formula & symmetry & system & functional & remark & result \\
\hline
CuAu-ordered Ga$_{0.5}$Al$_{0.5}$As & P$\bar{4}$m2 & Hf replacing Ga (HfGa), ordered alloy & DD-RSH-CAM & this method missed its lab check & highest stable charge 1 e; lowest stable charge 0.00 e \\
In-Zn-O in the amorphous phase (In:Zn at. ratio 2:1) & - & O atom (bonded to 4 In; 3.49 Å from the defect) at an O vacancy holding two H (charge +2; as one H on metal and a hydroxyl; the missing O was bonded to 4 In; nearest metals In at 2.1 Å, In at 2.2 Å, In at 2.7 Å, In at 3.1 Å and In at 3.5 Å) & LAK on r²SCAN geometries & such values missed their lab check; a learned potential made the glass & quadrupole coupling C_Q of ¹⁷O -2.00 MHz \\
aluminum on gallium's site with extra fluorine near the interface of amorphous SiO$_2$ on amorphous InGaZnO$_4$, model 2 & - & at a depth of 4.1 Å in amorphous InGaZnO$_4$ from interface 1 & HSE06 & one site in one model & net spin moment (charge state +1) 0.00 μB \\
amorphous Si2N2O with 1.7 NH2, 3.4 OH and 3.4 NH per nm² & - & etch step (*NH)2(*O)SiF + H2O(g) → (*NH)(*O)SiF(OH) + *NH2 (H2O breaking the Si-N back bond), at the Si that starts bonded to F at 1.59, O at 1.64, N at 1.69 and N at 1.71 Å, whose 1.71 Å bond breaks, 1.18 nm² cell & HSE06-D3(BJ)//r²SCAN+rVV10 & one patch of a glass that a learned potential made; one site of one small amorphous model; the surface is metastable, as it has a lower form & calculated gap of the thin slab with its surface states (before the step) 5.19 eV; highest occupied level of the slab (before the step, relative to vacuum) -6.20 eV; lowest unoccupied level of the slab (before the step, relative to vacuum) -1.01 eV; calculated gap of the thin slab with its surface states (at the transition state) 5.21 eV \\
adsorbed 1,5-COD layer on Rh(111) & - & 1.01 nm² cell, cod: 1,5-cyclooctadiene & r²SCAN+rVV10//rev-vdW-DF2 & not checked against measurements; a forced packing, past saturation; the slab's lower magnetic state isn't used & mean adsorption energy per adsorbate (negative if bound) (4.0 per nm²) -1.38 eV \\
ruthenium (0001) bearing a complete H adlayer in the fcc positions & - & F atom (in ClF; bonded to Cl) of reacted ClF3 (split into ClF2 (on Ru) and F (on Ru)), at a coverage of 0.99/nm² & RPBE ΔSCF on r²SCAN+rVV10 geometries & not checked against measurements; other products may be lower & core-level F 1s binding-energy shift (relative to F bonded to Cl in gaseous ClF3, the mean over its unlike such atoms, after adding the adsorbate-free surface's work function) -4.95 eV \\
Al_6 on clean Si(100)-p(2×2) with buckled dimers & - & adsorption only, no surface reaction & HSE06+D3(BJ)//r²SCAN+rVV10 & the same calculation in r2SCAN+rVV10 missed its lab check; the flat form isn't level & energy of the heaped or upright form less the flat-lying form 1.35 eV \\
TiBr$_4$/SiH$_3$Cl thermal ALD process for TiSi$_2$ on Si-terminated C49 TiSi$_2$(021) (a < c < b setting) & - & doses: 10 Pa for 2 s then 100 Pa for 10 s, with 5 s purges & a mean-field microkinetic model on r²SCAN+rVV10//rev-vdW-DF2 (worse than guessing on published processes) & this model missed its lab check; some by-products' volatility is assumed; saturation is unsure, as dense layers rebuild the surface; self-limited growth & net Si growth per cycle (400 °C) 1.6 atoms/nm²; net Ti growth per cycle (400 °C) 0.81 atoms/nm² \\
gaseous CHClI2 & - & name: chlorodiiodomethane & binary-encounter-Bethe (BEB) theory on Hartree-Fock orbitals with an ωB97M-V threshold & not checked against measurements & peak total electron-impact ionization cross section 15.3 Å²; electron energy at the peak of the ionization cross section 60 eV \\
isolated slab with 6 metal-atom layers built from bulk P21/c ZrO$_2$ in the (010) orientation & - & 3 H$_2$O(ads) per side per cell, cell area 27 Å² & LDA on r²SCAN+rVV10 geometries & the same calculation in r2SCAN+rVV10 missed its lab check & surface energy (mean of both faces, relative to the crystal and free H2O at 0 K) -1.1 J/m²; energy change from the bare film (per H2O taken up, negative if favorable) -1.474 eV \\
Pd single atom on pristine 1T-phase PtS$_2$ monolayer, free-standing & - & at the relaxed adatom position & r²SCAN+rVV10 & this method missed its lab check & distance from the sheet's mid-plane 2.72 Å \\
sodium interstitial in amorphous Ti$_{42}$C$_{17}$N$_{41}$ & - & relaxed from the largest voids, site-averaged & r²SCAN & this method missed its lab check; a learned potential made the glass; single hops understate the barrier to diffusion & barrier of the easiest single hop 1.00 eV; solution energy at the easiest hop's saddle (against bulk Na) 0.76 eV \\
the reaction Si(CH3)2* → SiCH3* + CH3* on Mo(110) & - & - & harmonic transition-state theory on RPBE//rev-vdW-DF2 & - & log10 of the forward rate constant in s⁻¹ (200 °C) 9.8; log10 of the forward rate constant in s⁻¹ (300 °C) 10.3; log10 of the forward rate constant in s⁻¹ (400 °C) 10.7; log10 of the backward rate constant in s⁻¹ (300 °C, per site at unit coverages) 2.9 \\
an adatom of In on free-standing monolayer 2H-MoTe2 & - & - & rev-vdW-DF2 & - & most stable charge with Fermi level in mid gap 1 e \\
electron-impact dissociative attachment of NbO$_2$(OH) gas forming NbO(OH) and O⁻ & - & - & PBE0-D3(BJ)//ωB97X-D3(BJ) & not checked against measurements & thermochemical threshold energy at 0 K 5.21 eV \\
low-density amorphous structure of InGaZnO$_4$ at 4.75 grams per cubic centimetre & - & Ga atom (neighbours O at 1.82, 1.82, 1.85 and 1.90 Å; nearest metal Zn at 3.25 Å; 3.27 Å from the defect) at interstitial H (charge +1; as a hydroxyl; nearest metals Ga at 2.5 Å, Ga at 2.7 Å, In at 2.8 Å, Ga at 3.3 Å and Ga at 3.9 Å) & HSE06 on r²SCAN geometries & such values missed their lab check; a learned potential made the glass; includes a lasting rearrangement of the glass & quadrupole coupling C_Q of ⁷¹Ga 13.8 MHz; field-gradient asymmetry η 0.64 \\
monoclinic (P21/c) HfO2 with Ce on 6.25% of the cation sites & - & clamped to the polar phase's (111) plane at -1% biaxial strain, in its own lowest orientation, one quasi-random Hf30Ce2O64 cell & HSE06 on r²SCAN+rVV10 geometries & not checked against measurements; the monoclinic phase is strongly distorted & calculated band gap (counting any defect levels) 4.2 eV \\
amorphous In-Zn oxide (In:Zn = 1:1) & - & O atom (neighbours Zn at 1.85 Å (which has 3 O), In at 2.09 Å (5 O), Zn at 2.10 Å (4 O), Zn at 2.22 Å (4 O); 2.76 Å from the defect) at an O vacancy (charge 0; the missing O was bonded to 2 In and 3 Zn; nearest metals Zn at 1.7 Å, In at 2.0 Å, Zn at 2.2 Å, Zn at 2.6 Å and In at 2.6 Å), 1 eV broadening, energy scale calibrated to ZnO's measured peak & r²SCAN with half a core hole & such values missed their lab check; a learned potential made the glass & onset of the O K-edge absorption (where the cross-section reaches 0.25 Mb) 531.36 eV; centroid of the O K-edge absorption (over 528 to 548 eV) 538.46 eV; peak energy of the O K-edge absorption (1st of 3 peaks) 534.2 eV; peak energy of the O K-edge absorption (2nd of 3 peaks) 537.6 eV; peak energy of the O K-edge absorption (3rd of 3 peaks) 546.2 eV \\
wurtzite-type Al$_{0.83}$Sc$_{0.17}$N with charge-balanced vacancy concentrations of 2.08% on the cation sublattice and 2.08% on the N sublattice & - & zero stress, one Al$_{39}$Sc$_8$N$_{47}$ SQS supercell, coherent switching path through the planar layered-hexagonal structure & GGA-PBEsol & the same calculation in r2SCAN+rVV10 missed its lab check; real films switch at far lower fields & intrinsic coercive field from the path's steepest slope (forward) 12.4 MV/cm; intrinsic coercive field from the path's steepest slope (backward) 14.5 MV/cm \\
non-crystalline silicon oxycarbide containing 9 atom % C but no H (simulation cell Si$_{42}$C$_{10}$O$_{64}$) & - & one Ar atom, diffusion bottleneck of a single cell, in an Si9O9 ring, centered 2.46 Å from the closest atom of the guest-free glass, closest contact d(Ar–O) = 2.61 Å & transition-state theory on r²SCAN+rVV10 & not checked against measurements; the glass is a bond-switching model; may hold only below about 10^5 Pa; uncertain by an order of magnitude or more; a real film may be far more permeable & log10 of the permeability in mol/(m s Pa) (that cell's, dilute gas, 25 °C) -23.3 \\
HfO2 & Pca21 & vacancy of O next to a vacancy of O, in its lowest form at each charge & DD-r²SCAN & its two charges lie on unlike sites or axes; not checked against measurements & transition level above valence band (-2/-4) 5.91 eV; pressure coefficient of the transition level's height above the valence band (-2/-4) 19 meV/GPa; pressure coefficient of the transition level's depth below the conduction band (-2/-4) -7 meV/GPa \\
In(acac)3 adsorbed on α-cristobalite SiO2(101) with 4.9 single silanols per nm² & - & intact molecule, surface coverage 0.61 nm^-2 & HSE06-D3//r²SCAN+rVV10 & the same calculation in r2SCAN+rVV10 missed its lab check & adsorption energy (negative if bound) -1.55 eV \\
tetragonal LaSi$_2$ & I4$_1$/amd & La interstitial (La$_{\mathrm{i}}$) & r²SCAN + transition-state theory with r²SCAN vibrations & this method missed its lab check on diffusion in compounds; its lowest form is La on Si's site plus Si interstitial; a lower path may exist & log10 of the defect's own diffusion coefficient in cm²/s at 300 °C (in the basal plane) -10.7 \\
zinc-blende GeSi & F-43m & Hf on Si's site, ordered model, neutral & r²SCAN + T-matrix and Boltzmann transport & this method missed its lab check; rough, as it's largely extrapolated to long waves; the real, disordered material conducts heat much less well & lattice thermal conductivity at 300 K (1e21 defects/cm³) 10.3 W/(m K) \\
β-Si3N4 & P63/m & C on Si's site next to interstitial H, net spin 1 μB at charge 0 and 0 μB at charge -1, in a metastable form at charge 0 & DD-r²SCAN + one-dimensional multiphonon theory with HSE06 coupling & it has rearranged away from the named sites; one charge is never the lowest (negative U); from an extrapolated curve; other routes probably dominate; near or past the s-wave limit, so it only shows fast capture; such values missed their lab check badly, and real capture can be far faster & direct multiphonon capture cross-section at 300 K (hole capture at charge -1) 4.6e-17 cm² \\
cubic GaP & F$\bar{4}$3m & intrinsic Frank partial, b = 1/3⟨111⟩, line direction ⟨110⟩, stacking fault on (111), lowest-energy core structure found, dislocation dipole array with core separation 17 Å & dielectric-dependent r²SCAN hybrid on r²SCAN geometries & not checked against measurements; a split core, whose energy depends on the cell & line energy (core, elastic and stacking fault parts, mean of the Ga and P cores) 1.067 eV/Å \\
gas-phase dissociation CNMe → CH2NC + H & - & parent molecule: methyl isocyanide & B2GP-PLYP-D3(BJ)//ωB97X-D3(BJ) & not checked against measurements & bond dissociation energy at 0 K 3.98 eV \\
gaseous WCl5(NHMe2) & - & name: pentachloro(dimethylamine)tungsten & binary-encounter-Bethe (BEB) theory on Hartree-Fock orbitals with an ωB97M-V threshold & not checked against measurements; its ionization threshold is unsure; Hartree-Fock's electronic state may differ from DFT's & total electron-impact ionization cross section at 10 eV 0.136 Å²; total electron-impact ionization cross section at 12 eV 0.369 Å²; total electron-impact ionization cross section at 15 eV 2.68 Å²; total electron-impact ionization cross section at 20 eV 8.76 Å²; total electron-impact ionization cross section at 30 eV 17.5 Å²; total electron-impact ionization cross section at 50 eV 24.9 Å² \\
SiHBr$_2$(ads) → SiHBr(ads) + Br(ads) on Si-terminated tetragonal WSi$_2$(112) & - & - & harmonic transition-state theory on r²SCAN+rVV10//rev-vdW-DF2 & the same calculation in rev-vdW-DF2 missed its lab check on barriers; the surface itself rearranges; no saddle, as the path falls straight to the products & log10 of the backward rate constant in s⁻¹ (300 °C, per site at unit coverages) 7.8 \\
CH$_3$NCHC(CH$_2$)OH adsorption on Ni-terminated δ-Ni$_2$Si(100), axes ordered b < a < c & - & - & rev-vdW-DF2 & this method missed its lab check & adsorption energy (negative if bound) -2.06 eV; formation energy (against CH4(g), H2O(g), NH3(g) and H2(g)) 3.76 eV \\
antipolar orthorhombic Pbca ZrO$_2$ with a tin cation fraction of 6.25% & - & fully relaxed, single Zr$_{30}$Sn$_2$O$_{64}$ SQS & GGA-PBEsol & not checked against measurements & shortest edge of the pseudocubic cell 5.022 Å; middle edge of the pseudocubic cell 5.071 Å; longest edge of the pseudocubic cell 5.246 Å \\
cubic V & Im$\bar{3}$m & 71° mixed dislocation with Burgers vector 1/2⟨111⟩, b = 1/2⟨111⟩, line direction ⟨111⟩, slip plane (110), periodic dislocation dipole, core separation 21 Å & RPBE on PBEsol geometries & not checked against measurements & line energy (core and elastic parts) 0.546 eV/Å \\